DFT results

At the r2SCAN with semicore states level, an O atom (bonded to 2 In, 1 Ga and 1 Zn at 1.88 to 2.25 Å) in low-density amorphous InGaZnO₄ (4.75 g/cm³) (defect-free, melt-quenched sample 7) (remark: such values missed their lab check; a learned potential made the glass) shows an oxygen-17 quadrupolar coupling C_Q of -2.05 MHz.
According to PBEsol on HSE06 geometries, Tc replacing Si (Tc_Si) in α-quartz silicon dioxide (charge +2, spin 1/2, about C2 symmetry, nucleus: Tc with 4 O at 1.74 to 1.75 Å, part of the defect and with the most spin) (remark: transition-metal guests' couplings missed their lab check; the orbital term is left out, and may be large) has an axial ⁹⁹Tc hyperfine coupling b (A∥ = a + 2b) of 112 MHz.